LiBiOSe in No. 129, -1.5% (001) biaxial strain | HSE06 | calculated E_gap: 2.08 eV
InGa2Al2As5 in Imm2 | AM05 | calculated E_gap: 0.68 eV
ordered Sn0.125Si0.375Ge0.5 in No. 160 | HSE06 | calculated E_gap: 0.45 eV
AlRuAs in No. 129, at the lattice parameters of MgRuAs | r2SCAN+SOC | calculated E_gap: 0.00 eV
WAg2Cu in I4/mmm, on the lattice of WRh2Cu | PBEsol | calculated E_gap: 0.00 eV
In6N5As in No. 157 | HSE06 | calculated E_gap: 0.43 eV
HgCd5Se2Te4 in P3m1 | HSE06 | calculated E_gap: 0.79 eV
TiCd2Sn in No. 123, at the lattice parameters of TiAu2Sn | PBEsol | calculated E_gap: 0.00 eV